With r2SCAN+rVV10, we obtain for CsTbCdTe3 (Cmcm) (at 300 K) a lattice thermal conductivity (a) of 1.6 W/(m K), a lattice thermal conductivity (b) of 0.45 W/(m K) and a lattice thermal conductivity (c) of 1.1 W/(m K).
With r2SCAN, we obtain for CsH2AsO4 (Fdd2) (at 300 K) a lattice thermal conductivity of 1.4 W/(m K), an isotopically pure lattice thermal conductivity of 1.4 W/(m K), a lattice thermal conductivity in 100 nm grains of 1.3 W/(m K), a lattice thermal diffusivity of 0.91 mm²/s, an isochoric heat capacity of 1.58 MJ/(m³ K) and a heat capacity weighted anharmonic linewidth percent of frequency of 7.1.
Calculations on double perovskite Ba2CoMoO6 (at 600 K) with r2SCAN+U yield a lattice thermal conductivity of 2.9 W/(m K), an isotopically pure lattice thermal conductivity of 2.9 W/(m K), a lattice thermal conductivity in 100 nm grains of 2.4 W/(m K), a lattice thermal diffusivity of 1.0 mm²/s, an isochoric heat capacity of 2.94 MJ/(m³ K) and a heat capacity weighted anharmonic linewidth percent of frequency of 4.2.
Calculations on Bi2MnF12 (P1, No. 1) (at 300 K) with r2SCAN+U yield a lattice thermal conductivity (a) of 0.98 W/(m K), a lattice thermal conductivity (b) of 0.56 W/(m K) and a lattice thermal conductivity (c) of 0.84 W/(m K).
Calculations on Ba2Ca2BiAsO (I4mm, No. 107) (at 300 K) with r2SCAN+rVV10 yield a lattice thermal conductivity of 2.8 W/(m K), an isotopically pure lattice thermal conductivity of 2.8 W/(m K), a lattice thermal conductivity in 100 nm grains of 1.8 W/(m K), a lattice thermal diffusivity of 2.0 mm²/s, an isochoric heat capacity of 1.36 MJ/(m³ K) and a heat capacity weighted anharmonic linewidth percent of frequency of 2.6.
Calculations on SbAs2P (Pm, No. 6) (at 300 K) with r2SCAN+rVV10 (remark: metallic, and in good metals electrons carry most of the heat; the lattice part leaves out scattering by electrons, so may be too high) yield a lattice thermal conductivity (a) of 2.2 W/(m K), a lattice thermal conductivity (b) of 15 W/(m K) and a lattice thermal conductivity (c) of 3.9 W/(m K).
With r2SCAN, we obtain for BaTi4(PO4)6 (R-3) (at 300 K) a lattice thermal conductivity of 1.9 W/(m K), an isotopically pure lattice thermal conductivity of 1.9 W/(m K), a lattice thermal conductivity in 100 nm grains of 1.7 W/(m K), a lattice thermal diffusivity of 0.93 mm²/s, an isochoric heat capacity of 2.04 MJ/(m³ K) and a heat capacity weighted anharmonic linewidth percent of frequency of 2.6.
Calculations on PtP2O6 (Pmna, No. 53) (at 600 K) with r2SCAN yield a lattice thermal conductivity of 7.9 W/(m K), an isotopically pure lattice thermal conductivity of 7.9 W/(m K), a lattice thermal conductivity in 100 nm grains of 5.6 W/(m K), a lattice thermal diffusivity of 3.1 mm²/s, an isochoric heat capacity of 2.57 MJ/(m³ K) and a heat capacity weighted anharmonic linewidth percent of frequency of 2.2.
With r2SCAN, we obtain for CdPtF6 (R-3, No. 148) (at 300 K) a lattice thermal conductivity (a) of 2.5 W/(m K), a lattice thermal conductivity (b) of 2.5 W/(m K) and a lattice thermal conductivity (c) of 3.7 W/(m K).
Calculations on BaAlSiH (P3m1, No. 156) (at 600 K) with r2SCAN yield a lattice thermal conductivity of 5.2 W/(m K), an isotopically pure lattice thermal conductivity of 5.3 W/(m K), a lattice thermal conductivity in 100 nm grains of 3.4 W/(m K), a lattice thermal diffusivity of 3.0 mm²/s, an isochoric heat capacity of 1.73 MJ/(m³ K) and a heat capacity weighted anharmonic linewidth percent of frequency of 2.9.
Calculations on LaSiP3 (P21/c, No. 14) (at 300 K) with r2SCAN yield a lattice thermal conductivity (a) of 4.8 W/(m K), a lattice thermal conductivity (b) of 3.5 W/(m K) and a lattice thermal conductivity (c) of 4.2 W/(m K).
With r2SCAN, we obtain for EuMnSbF (P4/nmm) (at 300 K) a lattice thermal conductivity (a) of 4.2 W/(m K), a lattice thermal conductivity (b) of 4.2 W/(m K) and a lattice thermal conductivity (c) of 3.0 W/(m K).